{"compound": "(101)-oriented α-cristobalite SiO2 with a single-silanol surface concentration of 4.9 × 10¹⁴ cm⁻²", "system": "C atom (in C9H17N2O3Ti; bonded to 3 H and N; one of 4 alike) of the adsorbed product of the step O-Ti(C5H5)(NMe2)2* + O3 → O-Ti(NMe2)2(C5H5O3)* (earlier: TiCp(NMe2)3 binds at O-H and loses NMe2 as HNMe2), coverage 0.61 per nm²", "method": "r2SCAN+rVV10", "remark": "the product may have lower forms", "smallest bonded C–H distance [Å]": 1.09, "max. C-H bond distance [Å]": 1.10, "internuclear distance of the carbon-nitrogen bond [Å]": 1.45, "vertical offset Δz from the highest non-H atom of the pre-adsorption surface [Å]": 2.0}